Compound, System, Functional, Remark, Result
gaseous Si(OH)3(OMe), name: trihydroxy(methoxy)silane, r²SCAN-D4//ωB97X-D3(BJ), not checked against measurements, vertical ionisation energy (VIE) 10.27 eV; first adiabatic ionization energy 9.58 eV
a-InGaO (In:Ga = 2:1), "O atom (neighbours Ga at 1.88 Å (which has 5 O), In at 2.05 Å (6 O), In at 2.18 Å (6 O); 2.75 Å from the defect) at interstitial H (charge -1; as H on metal; nearest metals Ga at 1.5 Å, Ga at 2.6 Å, Ga at 2.9 Å, In at 2.9 Å and In at 3.3 Å)", HSE06 ΔSCF on r²SCAN geometries, "not checked against measurements; a learned potential made the glass; usually not the lowest form at this charge; includes a lasting rearrangement of the glass; without the cell's charged background, about 0.2 eV higher per unit of positive charge", "O 1s chemical shift in binding energy, referenced to the average of all O sites in the defect-free film -0.90 eV"
aqueous half-reaction [MoO2F(OH)(H2O)2] + e⁻ ⇌ [MoOF(OH)3]⁻ + H2O, -, r²SCAN-D4/SMD//B3LYP-D4 with 12 explicit outer waters, the method's mean absolute error on like measurements is 0.30 V, standard electrode potential relative to the standard hydrogen electrode (SHE) -0.47 V
amorphous In-Ga-Zn-O (In:Ga:Zn = 1:4:1), "O atom (bonded to 3 Ga; to 1 In and 3 Ga without the defect; 3.28 Å from the defect) at an O vacancy holding one H (charge -1; as H on metal; the missing O was bonded to 3 Ga; nearest metals Ga at 1.5 Å, Ga at 1.6 Å, Ga at 2.1 Å, Ga at 2.7 Å and Ga at 3.4 Å)", HSE06 on r²SCAN geometries, "such values missed their lab check; a learned potential made the glass; metals trap two of the electrons, and in HSE06 such forms are almost never as stable as charge +1", C_Q(¹⁷O) 3.40 MHz
α-cristobalite SiO2(101) slab with single (Q3) silanols at a coverage of 4.9 nm⁻², "C atom (in C4H10AlO4; bonded to 3 H and C; one of 2 alike) of the adsorbed product of the step O-AlMe(OiPr)* + O3 → O-Al(OiPr)(OOOMe)* (earlier: AlMe2(OiPr) monomer binds at O-H and loses Me as CH4), surface coverage 0.61 nm⁻²", HSE06 ΔSCF on r²SCAN+rVV10 geometries, not checked against measurements; the product may have lower forms, C 1s BE shift from gas-phase Al(CH3)2(OiPr) (reference atom: C bonded to 3 H and C) -0.25 eV
Ga–N bond cleavage by aqueous HF in [Ga(OH)3–NH2]⁻ (a cluster model of GaN in alkaline solution), "3 additional explicit water molecules, 1 M etchant, pathway in which the metal first binds the incoming group", PBE0-D3(BJ)/SMD//B3LYP-D4, this method missed its lab check; includes the metal's uptake of water; the metal may hold too few waters, "G_rel of the reactant complex (RC) at 25 °C, with the infinitely separated reactants set to zero -64.5 kJ mol⁻¹; G_rel of the 1st TS (forming Ga–F bond, 25 °C, zero at separated reactants) -48.2 kJ mol⁻¹; intermediate free energy referenced to the free reactants (bond not yet broken, entering group other than water bonded to the metal, 25 °C) -73.0 kJ mol⁻¹; Gibbs energy of the Ga–N cleavage transition state (TS2) at 25 °C measured from the reactants at infinite separation -57.7 kJ mol⁻¹; Gibbs free energy of the product complex relative to the separated reactants at 25 °C -65.7 kJ mol⁻¹"
a-GaZnO (Ga:Zn = 1:5), "Zn atom (neighbours O at 1.89, 1.90 and 2.00 Å; nearest metal Zn at 2.65 Å; 1.94 Å from the defect) at an O vacancy (charge +1; the missing O was bonded to 4 Zn; nearest metals Zn at 1.8 Å, Zn at 1.9 Å, Zn at 2.0 Å, Zn at 2.4 Å and Zn at 3.1 Å)", HSE06 on r²SCAN geometries, a learned potential made the glass; this form is never the stable one in HSE06, local s spin magnetization inside the PAW sphere 0.047 electrons; α minus β p-electron population in the atom's PAW sphere 0.059 electrons; atomic d spin population ρ_d within the PAW radius 0.014 electrons
V_Sn defect in a suspended 1T-SnSe2 monolayer, -, r²SCAN+rVV10, the same atoms are lower as another defect; depends on the cell's size; not checked against measurements, formation enthalpy of the neutral defect relative to α-Sn 3.60 eV; E^f(q = 0) at the Sn-rich limit 3.60 eV; E^f(q = 0) at the Se-rich limit 2.49 eV